Simulation summary

orthorhombic Fr1 Hg1 Li1 Po2 (space group Cmme) / r²SCAN+rVV10 / Hg–Po nearest-neighbor distance 2.72 Å / Li–Po nearest-neighbor distance 2.94 Å / Fr–Po nearest-neighbor distance 4.07 Å
rhombohedral B1 Zr2 (space group R3m) / r²SCAN / B–B nearest-neighbor distance 1.85 Å / Zr–B nearest-neighbor distance 2.53 Å / Zr–Zr nearest-neighbor distance 3.14 Å
Ba8NiAu2Zn (space group P2/m) / r²SCAN / Ba–Ni nearest-neighbor distance 3.08 Å / Ba–Au nearest-neighbor distance 3.28 Å / Ba–Zn nearest-neighbor distance 3.36 Å
monoclinic Br6 Cs1 Tl2 U1 (space group P21/c) / r²SCAN+U / U–Br nearest-neighbor distance 2.92 Å / Tl–Br nearest-neighbor distance 3.27 Å / Cs–Br nearest-neighbor distance 3.49 Å
orthorhombic Cu1 N1 Ti3 (space group Cmcm) / r²SCAN / Ti–N nearest-neighbor distance 2.06 Å / Ti–Cu nearest-neighbor distance 2.58 Å
rhombohedral Ba2 La1 Nb1 O6 (space group R-3) / r²SCAN / Nb–O nearest-neighbor distance 2.00 Å / La–O nearest-neighbor distance 2.39 Å / Ba–O nearest-neighbor distance 2.71 Å
orthorhombic Ag1 Ce1 S1 Se2 Sr1 (space group Cmcm) / r²SCAN+rVV10 / Ag–S nearest-neighbor distance 2.57 Å / Ag–Se nearest-neighbor distance 2.62 Å / Ce–S nearest-neighbor distance 2.90 Å / Sr–S nearest-neighbor distance 3.02 Å
tetragonal Pt2 Rh1 Ti5 (space group P-4m2) / r²SCAN / Ti–Ti nearest-neighbor distance 2.47 Å / Ti–Rh nearest-neighbor distance 2.49 Å / Ti–Pt nearest-neighbor distance 2.73 Å
tetragonal As5 Sr8 Te1 (space group I-4) / r²SCAN+rVV10 / Sr–As nearest-neighbor distance 3.10 Å / Sr–Te nearest-neighbor distance 3.26 Å
rhombohedral Ba8 Pt1 Sr6 (space group R-3) / r²SCAN / Ba–Pt nearest-neighbor distance 3.12 Å / Sr–Sr nearest-neighbor distance 4.38 Å / Ba–Sr nearest-neighbor distance 4.41 Å
rhombohedral Br6 Fr1 Pa1 (space group R-3m) / r²SCAN+rVV10 / Pa–Br nearest-neighbor distance 2.70 Å / Fr–Br nearest-neighbor distance 4.16 Å
monoclinic Ga1 In1 La2 O6 (space group P21/c) / r²SCAN / Ga–O nearest-neighbor distance 1.99 Å / In–O nearest-neighbor distance 2.16 Å / La–O nearest-neighbor distance 2.40 Å